First-principles data

Formula  Space group  Case  Theory  Λ_median of heat-carrying phonons [nm]  Median τ of heat-carrying phonons [ps]
AgFe(SeO4)2  C2/m  at 300 K  r2SCAN+U  2.1  1.1